DFT results

- Cd3B2Ge3C2 (P-6m2, hexagonal): optB86b-vdW density of states within about 0.2 eV of the Fermi level 0.331 states/eV per atom
- SnCuO2 (P4mm, tetragonal): rev-vdW-DF2 (remark: doubtful) density of states within about 0.2 eV of the Fermi level 0.362 states/eV per atom
- CoRu3 (P-6m2, hexagonal): r²SCAN density of states within about 0.2 eV of the Fermi level 0.836 states/eV per atom, mean Fermi velocity 4.949 10⁵ m/s, spin polarisation near the Fermi level -18.46 %, largest spin moment on one atom 1.770 μB
- HfVSi2 (P2_1/m, monoclinic): GGA-PBEsol density of states within about 0.2 eV of the Fermi level 0.595 states/eV per atom